Calculated properties

| Compound | Symmetry | Theory | Bulk modulus B [GPa] |
|---|---|---|---|
| In3As2Sb | Cmc21 | PET-OMAD-S (machine-learned potential) | 48 |